First-principles data

With r2SCAN meta-GGA, we obtain for Sc4SbSe2S (P2/m) a mean Bader basin volume (Sc) of 11.6 Å³, a mean Bader basin volume (Sb) of 34.9 Å³, a mean Bader basin volume (Se) of 30.1 Å³ and a mean Bader basin volume (S) of 26.6 Å³.

With r2SCAN meta-GGA, we obtain for cubic ScMnRh2 (Fm-3m) a mean Bader basin volume (Sc) of 9.5 Å³, a mean Bader basin volume (Mn) of 11.7 Å³ and a mean Bader basin volume (Rh) of 19.8 Å³.